At the PBEsol with a finer k-mesh on r2SCAN+rVV10 geometries level, the W/o-Hf0.5Zr0.5O2/W stack in short circuit ((001)-oriented Pca2_1 film, (110)-oriented metal) (8 cation planes thick, ordered alloy, bcc W strained to fit the film, abrupt single-domain model, polarization counted from cubic fluorite, with Nb in place of all the outermost cations and 1/2 O added for each outermost cation at its top interface, at the bottom electrode) (remark: the same calculation in r2SCAN+rVV10 missed its lab check; includes any change in the interface's bonding) shows an electron barrier with polarization pointing away from the electrode minus that with it pointing toward the electrode of -0.46 eV.
At the r2SCAN+rVV10 level, the Mo(110)/w-Al0.67Sc0.33N(0001)/Mo(110) capacitor in short circuit (8 cation planes thick, ordered alloy with zigzag chains of the rarer cation, bcc Mo strained to fit the film, abrupt single-domain model, with 1 N removed and 1 O added for each outermost cation at its top interface, at the bottom electrode) (remark: this method missed its lab check; includes any change in the interface's bonding) shows an electron barrier with polarization pointing away from the electrode minus that with it pointing toward the electrode of -0.60 eV and an effective screening length λ of -0.024 Å.
According to LDA on r2SCAN+rVV10 geometries, a hexagonal wurtzite Zn0.67Mg0.33O(0001) slab between the N-terminated (111) surfaces of two ZrN electrodes shorted together (8 cation planes thick, ordered alloy with zigzag chains of the rarer cation, rock-salt ZrN strained to fit the film, abrupt single-domain model) (remark: the same calculation in r2SCAN+rVV10 missed its lab check; an electrode reconstructed; a band edge is near the Fermi level in r2SCAN+rVV10, so carriers may spill into the film; includes any change in the interface's bonding) has an electron barrier with polarization pointing away from the electrode minus that with it pointing toward the electrode of 0.57 eV.
According to TASK on r2SCAN+rVV10 geometries, a shorted capacitor of polar (Pca21) Hf0.5Zr0.5O2 (111) between Pt(111) electrodes (8 cation planes thick, ordered alloy, fcc Pt strained to fit the film, abrupt single-domain model, polarization counted from cubic fluorite) (remark: the same calculation in r2SCAN+rVV10 missed its lab check; an electrode reconstructed; includes any change in the interface's bonding) has an electron barrier with polarization pointing away from the electrode minus that with it pointing toward the electrode of 0.05 eV.
According to LDA on r2SCAN+rVV10 geometries, a polar Pca2_1 Hf0.5Zr0.5O2(001) slab between the O faces of two RuO2(100) electrodes shorted together (8 cation planes thick, ordered alloy, rutile RuO2 strained to fit the film, abrupt single-domain model, polarization counted from cubic fluorite, with 1/2 H added for each outermost cation at its top interface, at the bottom electrode) (remark: the same calculation in r2SCAN+rVV10 missed its lab check; an electrode reconstructed; sensitive to spin; includes any change in the interface's bonding) has an electron barrier with polarization pointing away from the electrode minus that with it pointing toward the electrode of 1.46 eV.
According to spin-polarized r2SCAN+rVV10 on geometries relaxed without spin, an MFM capacitor of tetragonal (P4mm) KNbO3 (001) with its Ru-terminated RuAl(001) top and bottom electrodes shorted (16 cation planes thick, ending in NbO2 below and KO above, CsCl-type RuAl strained to fit the film, abrupt single-domain model, at the top electrode) (remark: the same calculation in r2SCAN+rVV10 missed its lab check; the electrode is strained by up to 5.8%; sensitive to the k-mesh; carriers spilled into the film in r2SCAN+rVV10, so barriers and fields reflect a pinned band edge, not the interface; includes any change in the interface's bonding) has an electron barrier with polarization pointing away from the electrode minus that with it pointing toward the electrode of 0.34 eV.
At the PBEsol with a finer k-mesh on r2SCAN+rVV10 geometries level, a short-circuited WSi2(110)/wurtzite Al0.86B0.14N(0001)/WSi2(110) capacitor (8 cation planes thick, ordered alloy with zigzag chains of the rarer cation, tetragonal WSi2 strained to fit the film, single domain) (remark: the same calculation in r2SCAN+rVV10 missed its lab check; an interface reacted; includes any change in the interface's bonding) shows an electron barrier with polarization pointing away from the electrode minus that with it pointing toward the electrode of 0.48 eV.
At the PBEsol with a finer k-mesh on r2SCAN+rVV10 geometries level, a shorted capacitor of wurtzite Al0.67Sc0.33N (0001) on Pt(111) and under Zr-ended ZrN(111) (8 cation planes thick, ordered alloy with zigzag chains of the rarer cation, fcc Pt and rock-salt ZrN strained to fit the film, abrupt single-domain model, at the top electrode) (remark: the same calculation in r2SCAN+rVV10 missed its lab check; a band edge may be pinned at the Fermi level; includes any change in the interface's bonding) shows an electron barrier with polarization pointing away from the electrode minus that with it pointing toward the electrode of 0.49 eV.
At the PBEsol with a finer k-mesh on r2SCAN+rVV10 geometries level, a shorted capacitor of polar (Pca21) Hf0.5Zr0.5O2 (001) between Hf(0001) electrodes (8 cation planes thick, ordered alloy, hcp Hf strained to fit the film, abrupt single-domain model, polarization counted from cubic fluorite) (remark: the same calculation in r2SCAN+rVV10 missed its lab check; the electrode is strained by up to 5.1%; includes any change in the interface's bonding) shows an electron barrier with polarization pointing away from the electrode minus that with it pointing toward the electrode of -0.56 eV.
According to RPBE on r2SCAN+rVV10 geometries, an MFM capacitor at 0 V (ferroelectric: tetragonal P4mm PbZr0.5Ti0.5O3 (001), both electrodes: Pd (001)) (17 cation planes thick, ending in PbO, ordered alloy, fcc Pd strained to fit the film, single domain) (remark: the same calculation in r2SCAN+rVV10 missed its lab check; an interface reacted; includes any change in the interface's bonding) has an electron barrier with polarization pointing away from the electrode minus that with it pointing toward the electrode of -0.20 eV.
According to LDA on r2SCAN+rVV10 geometries, the Hf/o-ZrO2/Hf stack in short circuit ((001)-oriented Pca2_1 film, (0001)-oriented metal) (8 cation planes thick, hcp Hf strained to fit the film, abrupt single-domain model, polarization counted from cubic fluorite) (remark: the same calculation in r2SCAN+rVV10 missed its lab check; includes any change in the interface's bonding) has an electron barrier with polarization pointing away from the electrode minus that with it pointing toward the electrode of 0.15 eV.
According to LDA on r2SCAN+rVV10 geometries, a shorted capacitor of wurtzite Al0.86B0.14N (0001) between Nb-ended NbN(111) electrodes (8 cation planes thick, ordered alloy with zigzag chains of the rarer cation, rock-salt NbN strained to fit the film, single domain) (remark: the same calculation in r2SCAN+rVV10 missed its lab check; an electrode reconstructed; an interface reacted; includes any change in the interface's bonding) has an electron barrier with polarization pointing away from the electrode minus that with it pointing toward the electrode of -0.39 eV.
According to LDA on r2SCAN+rVV10 geometries, a short-circuited VN(110)/Hf0.5Zr0.5O2(001)/VN(110) capacitor with a ferroelectric Pca2_1 film (8 cation planes thick, ordered alloy, rock-salt VN strained to fit the film, single domain, polarization counted from cubic fluorite) (remark: the same calculation in r2SCAN+rVV10 missed its lab check; the electrode is strained by up to 6.4%; an electrode reconstructed; an interface reacted; includes any change in the interface's bonding) has an electron barrier with polarization pointing away from the electrode minus that with it pointing toward the electrode of 0.11 eV.
According to spin-polarized r2SCAN+rVV10 on geometries relaxed without spin, a capacitor stack at 0 V (film: wurtzite Al0.86Sc0.14N (0001), both electrodes: Mo-terminated MoN (0001)) (8 cation planes thick, ordered alloy with zigzag chains of the rarer cation, NiAs-type MoN strained to fit the film, abrupt single-domain model) (remark: the same calculation in r2SCAN+rVV10 missed its lab check; includes any change in the interface's bonding) has an electron barrier with polarization pointing away from the electrode minus that with it pointing toward the electrode of -0.60 eV.
According to PBEsol on r2SCAN+rVV10 geometries, a hexagonal wurtzite AlN(0001) slab between the Ti-terminated (111) surfaces of two TiN electrodes shorted together (8 cation planes thick, rock-salt TiN strained to fit the film, abrupt single-domain model, with 1/3 N removed for each outermost cation at its top interface, at the top electrode) (remark: the same calculation in r2SCAN+rVV10 missed its lab check; sensitive to spin; includes any change in the interface's bonding) has an electron barrier with polarization pointing away from the electrode minus that with it pointing toward the electrode of -0.64 eV.
At the r2SCAN+rVV10 level, a shorted capacitor of wurtzite Al0.67Sc0.33N (0001) on Pt(111) and under Pd(111) (8 cation planes thick, ordered alloy with zigzag chains of the rarer cation, fcc Pt and fcc Pd strained to fit the film, abrupt single-domain model, at the bottom electrode) (remark: this method missed its lab check; includes any change in the interface's bonding) shows an electron barrier with polarization pointing away from the electrode minus that with it pointing toward the electrode of -0.34 eV and an effective screening length λ of -0.014 Å.
At the RPBE on r2SCAN+rVV10 geometries level, the Pt(111)/w-Al0.67Sc0.33N(0001)/Pt(111) capacitor in short circuit (8 cation planes thick, ordered alloy with zigzag chains of the rarer cation, fcc Pt strained to fit the film, abrupt single-domain model, with Mo in place of the metal of the electrode's first plane at its top interface, at the bottom electrode) (remark: the same calculation in r2SCAN+rVV10 missed its lab check; an electrode reconstructed; includes any change in the interface's bonding) shows an electron barrier with polarization pointing away from the electrode minus that with it pointing toward the electrode of -0.45 eV.
According to r2SCAN+rVV10, a shorted capacitor of wurtzite Ga0.67Sc0.33N (0001) between Al-ended RuAl(001) electrodes (8 cation planes thick, ordered alloy with zigzag chains of the rarer cation, CsCl-type RuAl strained to fit the film, abrupt single-domain model) (remark: this method missed its lab check; includes any change in the interface's bonding) has an electron barrier with polarization pointing away from the electrode minus that with it pointing toward the electrode of 0.21 eV and an effective screening length λ of 0.008 Å.
At the LDA on r2SCAN+rVV10 geometries level, the Mo/o-ZrO2/Mo stack in short circuit ((001)-oriented Pca2_1 film, (110)-oriented metal) (8 cation planes thick, bcc Mo strained to fit the film, abrupt single-domain model, polarization counted from cubic fluorite, with 1/2 O added and 1/2 H added for each outermost cation at its top interface, at the top electrode) (remark: the same calculation in r2SCAN+rVV10 missed its lab check; includes any change in the interface's bonding) shows an electron barrier with polarization pointing away from the electrode minus that with it pointing toward the electrode of -0.10 eV.
At the TASK on r2SCAN+rVV10 geometries level, a PbZr0.5Ti0.5O3(001) thin-film capacitor (polar tetragonal P4mm phase) with O-terminated IrO2(101) electrodes at zero bias (short circuit) (11 cation planes thick, ending in (Zr,Ti)O2, ordered alloy, rutile IrO2 strained to fit the film, abrupt single-domain model) (remark: the same calculation in r2SCAN+rVV10 missed its lab check; the electrode is strained by up to 5.9%; an electrode reconstructed; includes any change in the interface's bonding) shows an electron barrier with polarization pointing away from the electrode minus that with it pointing toward the electrode of 1.31 eV.
At the r2SCAN+rVV10 level, a shorted capacitor of polar (Pca21) Hf0.5Zr0.5O2 (001) between Mo(110) electrodes (8 cation planes thick, ordered alloy, bcc Mo strained to fit the film, abrupt single-domain model, polarization counted from cubic fluorite, with 1/2 O added for each outermost cation at its top interface, at the bottom electrode) (remark: this method missed its lab check; includes any change in the interface's bonding) shows an electron barrier with polarization pointing away from the electrode minus that with it pointing toward the electrode of 0.08 eV and an effective screening length λ of 0.006 Å.
According to PBEsol on r2SCAN+rVV10 geometries, a capacitor stack at 0 V (film: wurtzite Ga0.67Sc0.33N (0001), both electrodes: B-terminated ZrB2 (0001)) (8 cation planes thick, ordered alloy with zigzag chains of the rarer cation, AlB2-type ZrB2 strained to fit the film, abrupt single-domain model) (remark: the same calculation in r2SCAN+rVV10 missed its lab check; includes any change in the interface's bonding) has an electron barrier with polarization pointing away from the electrode minus that with it pointing toward the electrode of -0.89 eV.
According to PBEsol on r2SCAN+rVV10 geometries, a polar Pca2_1 Hf0.5Zr0.5O2(001) slab between the Ti faces of two TiN(111) electrodes shorted together (8 cation planes thick, ordered alloy, rock-salt TiN strained to fit the film, abrupt single-domain model, polarization counted from cubic fluorite, with Sc in place of all the outermost cations and 1/2 O removed for each outermost cation at its top interface, at the top electrode) (remark: the same calculation in r2SCAN+rVV10 missed its lab check; a band edge may be pinned at the Fermi level; electrons in the film probably pin an interface's barrier; includes any change in the interface's bonding) has an electron barrier with polarization pointing away from the electrode minus that with it pointing toward the electrode of 1.45 eV.
According to RPBE on r2SCAN+rVV10 geometries, an MFM capacitor of tetragonal (P4mm) PbZr0.5Ti0.5O3 (001) with its Ni-terminated NiAl(001) top and bottom electrodes shorted (16 cation planes thick, ending in (Zr,Ti)O2 below and PbO above, ordered alloy, CsCl-type NiAl strained to fit the film, abrupt single-domain model, at the bottom electrode) (remark: the same calculation in r2SCAN+rVV10 missed its lab check; carriers spilled into the film in r2SCAN+rVV10, so barriers and fields reflect a pinned band edge, not the interface; includes any change in the interface's bonding) has an electron barrier with polarization pointing away from the electrode minus that with it pointing toward the electrode of 1.40 eV.